With r2SCAN, we obtain for ScAuIn5 [P4/mmm] (uniaxially strained by -3% along [001], zero transverse strain) a calculated E_gap of 0.0 eV.

With r²SCAN+rVV10, we obtain for C2H5N3O3 [Cc] (under 3 GPa pressure) a calculated E_gap of 3.4 eV.

With HSE06+D3, we obtain for C2H6Cl5SeTa [Cmc2_1] a calculated E_gap of 3.3 eV.

With HSE06, we obtain for Zr3C2 [P4/mbm] a calculated E_gap of 0.0 eV.